DD-PBE0 on HSE06 geometries run on beta-Ga2O3 [C2/m], N on O's site next to Zn on Ga's site, charge +3, spin 1/2, on the Ga site with 4 O at a mean 1.84 Å and the O site with 3 Ga at a mean 1.91 Å, about Cs symmetry, nucleus: O with 1 Zn at 1.92 Å and 3 Ga at 1.94 to 2.00 Å, 2.6 Å from the atom with the most spin finished: isotropic hyperfine interaction with the oxygen-17 nucleus = -2.00 MHz, A_dip(¹⁷O) (A∥ = A_iso + 2A_dip) = -4.10 MHz, eQV_zz/h at the ¹⁷O nucleus = -1.57 MHz, net spin within the atom's Voronoi cell = 0.022 electrons
r2SCAN+rVV10 with HSE06 band edges run on ordered Mg0.5Zn0.5Se [P-4m2, #115], F_Se, alloy with ordered site occupancies, growth conditions best suited to forming the defect, μ_F − μ_F(elemental) = -5.17 eV, μ_Se − μ_Se(elemental) = -1.66 eV (remark: not checked against measurements) finished: E_f(q = +1, E_F = E_VBM) = -0.28 eV, E_f(q = -1, E_F = E_VBM) = 4.51 eV, E_form (E_F at midgap) = 1.19 eV
optB88-vdW//rev-vdW-DF2 run on the reaction BHF* → BH* + F* on Pt(111) (remark: not checked against measurements) finished: energy of reaction with all species adsorbed separately = 1.09 eV
HSE06 on r2SCAN geometries run on amorphous In-Zn oxide (In:Zn = 1:2), O atom (bonded to 1 In and 3 Zn; 3.24 Å from the defect) at an O vacancy holding one H (charge +1; as H on metal; the missing O was bonded to 4 Zn; nearest metals Zn at 1.9 Å, Zn at 1.9 Å, Zn at 2.4 Å, Zn at 3.1 Å and Zn at 3.2 Å) (remark: such values missed their lab check; a learned potential made the glass) finished: NQCC C_Q for ¹⁷O = 3.36 MHz
RPBE//rev-vdW-DF2 run on H-loss step CH3N* → CH2N* + H* on the ScSi(010) slab (Sc/Si-terminated, bulk cell edges c < a < b) finished: forward activation barrier from the adsorbed reactant = 0.65 eV
rev-vdW-DF2 run on hydroxylated α-cristobalite SiO2(101) (single silanols, 4.9 OH/nm²), band of the rock of CH3 bonded to N (mixed with the antisymmetric N-C stretch of CH3 bonded to N; bend of OH bonded to Si; the 3rd highest in wavenumber of 3 such; one mode per cell) at the reacting site before the step O-Mo(NMe2)3* → O-MoH(NMe2)2* + MeN=CH2 (earlier: Mo(NMe2)4 binds at O-H and loses NMe2 as HNMe2), simulation cell of 1.6 nm² (remark: such values missed their lab check in r2SCAN+rVV10) finished: harmonic frequency = 994 cm-1
LDA run on bilayer of GaSe-type GaInS2 (S-Ga-In-S from the bottom) on PtSe2 in AbC CaaC stacking, registry given bottom first, anions in caps, strained to a shared lattice constant a (remark: not checked against measurements) finished: energy relative to AbC AbbA stacking = 85.87 meV per unit cell, interlayer distance between facing atomic planes = 3.701 Å, dipole potential step (upper vacuum relative to lower vacuum) = -295.6 mV
DD-PBE0 on HSE06 geometries run on ordered Hf0.5Zr0.5O2 [Pc, #7], (Sc_Hf–C_O) defect complex, polar orthorhombic phase, Hf and Zr in alternate (001) planes, charge +2, spin 1/2, on the O site with 1 Hf and 2 Zr at a mean 2.11 Å, about C1 symmetry, nucleus: Zr with 6 O at 2.02 to 2.35 Å and 1 C at 2.22 Å, 2.22 Å from the atom with the most spin (remark: the isotropic part is numerically unsure by about 3 MHz; the isotropic part lacks core polarization) finished: isotropic component of the ⁹¹Zr hyperfine tensor = 1.86 MHz